Simulation summary

## cubic Hg3BeTe4 (P-43m, no. 215), n-type conduction
r2SCAN with spin–orbit coupling results
remark: The undoped crystal's own electrons and holes change the coefficient by 10 μV/K or more up to 10¹⁸ per cm³ at 600 K and up to 10¹⁸ at 900 K, and the second set's often at heavier doping and lower temperature too. Those values hang on the gap, and on giving electrons and holes the same relaxation time. r2SCAN usually makes a gap too narrow. HSE06 gives these bands a gap of 0.63 eV
thermoelectric power at 600 K and a carrier density of 1e+18 cm⁻³: -189 uV/K
thermoelectric power at 600 K and a carrier density of 1e+19 cm⁻³: -88 uV/K

## face-centered cubic cobalt metal
r2SCAN results
directionally averaged linear thermal expansion coefficient αL at 1000 K: 9.1 ×10⁻⁶ K⁻¹
directionally averaged linear thermal expansion coefficient αL at 1300 K: 9.1 ×10⁻⁶ K⁻¹

## tetragonal CaSn2S3 (I4/mmm, no. 139), n-type conduction
r2SCAN with spin–orbit coupling results
remark: The undoped crystal's own electrons and holes change the coefficient by 10 μV/K or more up to 10¹⁹ per cm³ at 600 K and up to 10¹⁹ at 900 K, and the second set's often at heavier doping and lower temperature too. Those values, of which some even have their sign reversed, hang on the gap, and on giving electrons and holes the same relaxation time. r2SCAN usually makes a gap too narrow. HSE06 gives these bands a gap of 0.47 eV
highest power factor normalised by the relaxation time at 300 K: 12 ×10¹⁰ W/(m K² s)
highest power factor normalised by the relaxation time at 600 K: 24 ×10¹⁰ W/(m K² s)
highest power factor normalised by the relaxation time at 900 K: 44 ×10¹⁰ W/(m K² s)

## Ga2MoO6 (P42/mnm)
r2SCAN results
ΔE_hull: 72 meV/atom
E_coh: 5.16 eV per atom
ρ: 5.93 g/cm3

## marcasite-type ruthenium dinitride, T/K = 600
r2SCAN results
remark: metallic, and in good metals electrons carry most of the heat; by r2SCAN, their part is 23 W/(m K) at 300 K; the lattice part leaves out scattering by electrons, so may be too high
lattice contribution to the thermal conductivity along a within one grain of size 100 nm: 7.9 W m⁻¹ K⁻¹
intragranular κ_lat along the b axis (grain size 100 nm): 13 W m⁻¹ K⁻¹
single-grain lattice thermal conductivity κl (c axis, 100 nm grain): 8.6 W m⁻¹ K⁻¹

## orthorhombic Hg2ZnO3 (Cmc21, no. 36)
r2SCAN with spin–orbit coupling results
remark: The undoped crystal's own electrons and holes change the coefficient by 10 μV/K or more up to 10²⁰ per cm³ at 300 K, up to 10²⁰ at 600 K and up to 10²¹ at 900 K, and the second set's often at heavier doping and lower temperature too. Those values, of which some even have their sign reversed, hang on the gap, and on giving electrons and holes the same relaxation time. r2SCAN usually makes a gap too narrow. HSE06 gives these bands a gap of 0.08 eV
intrinsic electron or hole concentration at 300 K: 1.1e+19 per cm³
intrinsic electron or hole concentration at 600 K: 4.9e+19 per cm³
intrinsic electron or hole concentration at 900 K: 1e+20 per cm³

## orthorhombic CeCuH4 (Ama2, no. 40), T/K = 300
r2SCAN results
3rd-order/2nd-order force ratio in percent for thermal displacements with classical statistics: 26
four-phonon percentage of the total scattering rate of heat-carrying phonons: 5
percentage contribution of tunneling to thermal conductivity: 3

## rhombohedral Sr3ScRhO6 (R-3c, no. 167), n-type conduction
HSE06 with spin–orbit coupling results
thermoelectric power at 300 K and a carrier density of 1e+18 cm⁻³: -751 uV/K
thermoelectric power at 300 K and a carrier density of 1e+19 cm⁻³: -553 uV/K
thermoelectric power at 300 K and a carrier density of 1e+20 cm⁻³: -355 uV/K
thermoelectric power at 300 K and a carrier density of 1e+21 cm⁻³: -167 uV/K